Calculated properties

Task: estimate the PET-OMat-S+D3(BJ) (machine-learned potential) result for Sr2CaI6 [C2/m].
Answer: shear modulus (Hill average) 6.35 GPa, Young's modulus (Hill average) 16.33 GPa and Poisson's ratio (Hill average) 0.286

Task: estimate the PET-MAD-S 1.6 (machine-learned potential) result for NbSbO5 [P4/nmm].
Answer: shear modulus (Hill average) 44.99 GPa, Young's modulus (Hill average) 117.5 GPa, elastic constant C11 188.8 GPa, elastic constant C12 92.01 GPa, elastic constant C13 60.36 GPa and elastic constant C33 130.9 GPa

Q: What does PET-OMat-S (machine-learned potential) give for Mg5Sn3 [P4/mmm]?
A: The shear modulus (Hill average) is 12.68 GPa, the Young's modulus (Hill average) is 34.55 GPa, the elastic constant C11 is 81.61 GPa, the elastic constant C12 is 25.96 GPa, the elastic constant C13 is 28.48 GPa and the elastic constant C33 is 54.18 GPa.

Q: What does MACE-MPA-0 (machine-learned potential) give for Co2PtCu2Al3 [Pmm2]?
A: The shear modulus (Hill average) is 52.96 GPa, the Young's modulus (Hill average) is 143.8 GPa, the Poisson's ratio (Hill average) is 0.358, the longitudinal speed of sound in a polycrystal is 5.291 km/s, the transverse speed of sound in a polycrystal is 2.488 km/s and the elastic Debye temperature is 357.9 K.

Q: What does PET-OMat-S (machine-learned potential) give for MnFe5Pd2 [I4/mmm]?
A: The shear modulus (Hill average) is 27.33 GPa, the Young's modulus (Hill average) is 74.19 GPa, the elastic constant C11 is 196.7 GPa, the elastic constant C12 is 26.47 GPa, the elastic constant C13 is 73.07 GPa and the elastic constant C33 is 84.32 GPa.

Task: estimate the MACE-MPA-0 (machine-learned potential) result for In3Se2S2 [C2/m].
Answer: shear modulus (Hill average) 10.68 GPa, Young's modulus (Hill average) 29.46 GPa, Poisson's ratio (Hill average) 0.378, longitudinal speed of sound in a polycrystal 3.254 km/s, transverse speed of sound in a polycrystal 1.439 km/s and elastic Debye temperature 163.1 K

Task: estimate the DFT-PBEsol result for Mo2Cr3C2 [C2/m].
Answer: shear modulus (Hill average) 160.0 GPa, Young's modulus (Hill average) 412.8 GPa, Poisson's ratio (Hill average) 0.290, longitudinal speed of sound in a polycrystal 7.933 km/s, transverse speed of sound in a polycrystal 4.316 km/s and elastic Debye temperature 659.5 K

Task: estimate the PET-OMAD-S+D3(BJ) (machine-learned potential) result for Al5PAs2Sb2 [I-4m2].
Answer: shear modulus (Hill average) 31.60 GPa, Young's modulus (Hill average) 81.85 GPa, elastic constant C11 113.6 GPa, elastic constant C12 31.79 GPa, elastic constant C13 53.97 GPa and elastic constant C33 92.52 GPa

Q: What does PET-OMat-S (machine-learned potential) give for ordered Nb0.8Ta0.2W [P4/mmm]?
A: The shear modulus (Hill average) is 57.85 GPa, the Young's modulus (Hill average) is 160.0 GPa, the elastic constant C11 is 334.5 GPa, the elastic constant C12 is 175.6 GPa, the elastic constant C13 is 175.6 GPa and the elastic constant C33 is 333.9 GPa.

Task: estimate the MACE-MPA-0 (machine-learned potential) result for Nb5Ir [Cmmm].
Answer: shear modulus (Hill average) 60.69 GPa, Young's modulus (Hill average) 167.0 GPa, Poisson's ratio (Hill average) 0.376, longitudinal speed of sound in a polycrystal 5.409 km/s, transverse speed of sound in a polycrystal 2.413 km/s and elastic Debye temperature 312.6 K

Experimentally, MgO (Fm-3m) has a shear modulus of 129.4 GPa (periclase), a Young's modulus of 300 GPa (rock-salt), a C11 of 297.08 GPa (single crystal, 298 K), a C12 of 92 GPa (single crystal) and a C44 of 155.8 GPa (cubic, single crystal, 298 K).
Task: estimate the DFT (LDA) result for periclase (MgO).
Answer: shear modulus (Hill average) 135.9 GPa, Young's modulus (Hill average) 322.9 GPa, elastic constant C11 325.5 GPa, elastic constant C12 96.34 GPa and elastic constant C44 152.2 GPa

Q: What does SevenNet-0 (machine-learned potential) give for Fe3N2 [R-3c]?
A: The shear modulus (Hill average) is 38.10 GPa, the Young's modulus (Hill average) is 106.6 GPa, the elastic constant C11 is 229.7 GPa, the elastic constant C12 is 171.1 GPa, the elastic constant C13 is 151.8 GPa and the elastic constant C33 is 191.2 GPa.